First-principles data

Compound & Theory & Remark & Reaction energy (each species adsorbed separately) [eV] \\
\hline
the reaction CH3CHCHC(CH3)O* → CH3CCHC(CH3)O* + H* on Al/Rh-terminated RhAl(110) & rev-vdW-DF2 & not checked against measurements & 0.30 \\